Simulation summary

- HgAl4As4Se in #160: DFT-r2SCAN ρ 4.768 g/cc, average nearest-neighbor distance 2.455 Å, lattice parameter a 4.053 Å, cell parameter along the c axis 50.47 Å, Al-site bond length averaged over the 4 nearest neighbours 2.463 Å